Simulation summary

NaLiHfMoO6 [R3, rhombohedral]; PBEsol (remark: doubtful); mean electron effective mass: 1.07 electron masses